Computed values

- Ag3Ir4W (#139): DFT (PBEsol) electronic density of states near the Fermi level (within about 0.2 eV) 0.934 states/eV per atom, VRH shear modulus G 94.39 GPa, Hill Young's modulus EH 250.7 GPa, c11 356.1 GPa, c12 189.2 GPa, c13 198.1 GPa
- AlCuMg2S4 (#121): PBE0 calculated minimum direct band gap 4.186 eV
- IrReMoGe (#216): PET-OMat-S (machine-learned potential) formation energy from the elements 0.24 eV/atom
- full-Heusler SnCo2Zr: WC electronic density of states near the Fermi level (within about 0.2 eV) 0.305 states/eV per atom, average band velocity magnitude at EF 3.574 10⁵ m/s, electron spin polarization in an energy window around EF 55.10 %, maximum local spin moment 1.083 μB
- CdMgSn2Pb2S6 (#5): DFT (PBEsol) calculated minimum direct band gap 0.463 eV
- LiGaSe2 (Ibam): HSE06+D3 calculated minimum direct band gap 3.376 eV, harmonic mean of the directional hole effective masses 0.483 m_0; vs lab value: LiGaSe2 (Pna21): band gap 3.34 eV (single crystal, 298 K)
- CuMgO2 (#107): rev-vdW-DF2 density 3.709 g/cm^3, nearest-neighbor distance averaged over all atoms 1.959 angstrom, lattice constant a 3.909 angstrom, lattice constant c 7.022 angstrom, mean Cu-site bond distance (CN = 4) 1.958 angstrom
- Li2TaBiO6 (R3), +1.5% shear strain between [0001] and [11-20]: revTPSS calculated electronic band gap 1.80 eV